Formula	Case	Method	Remark	E(+1/-1) − EV, with EV of amorphous Si₃N₄ [eV]
N vacancy close to the interface between SiO₂ and the underlying Si₃N₄	0.7 Å into the amorphous Si3N4 from interface 1, at a site bonded to 3 Si	TASK	one site in one model; the defect moves or rebonds away from this site; the same calculation in HSE06 missed its lab check	2.58